Calculated properties

Compound & Space group & System & Method & Remark & Result \\
\hline
O$_{10}$Ta$_{3}$V & Amm2, No. 38 & neutral missing tantalum atom (Va$_{Ta}$) (site 3 of 3), vs. pure elements, 28 atoms/cell & WC & doubtful: it includes the strain energy of another functional's geometry & defect formation enthalpy ΔH$_{f}$ 17.58 eV \\
In$_{2}$PSb & Cm, No. 8 & - & DFT (PBE) & - & formation energy from the elements -0.15 eV/atom \\